crystal  system  method  ε_HOMO [eV]  E(LUMO) (may correspond to a diffuse state) [eV]  implicit-solvent free energy of solvation [kJ/mol]  molecular dipole moment [D]
[Ca(C₂H₄NO₂)(OH)(H₂O)₅]⁰(aq)  capped trigonal prismatic, singlet, ligand bound by 1 carboxyl O; ligand, in any protonation state: glycinate  ωB97M-V/SMD//B3LYP-D4 with no outer waters  -9.762  0.563  -180.3  7.84
[Zr(C₅H₇O₂)₂(OH)₂]⁰(aq)  distorted octahedral, singlet, ligand bound by 4 carbonyl O; ligand, in any protonation state: acetylacetonate  ωB97M-V/SMD//B3LYP-D4 with no outer waters  -9.049  0.263  -69.7  9.23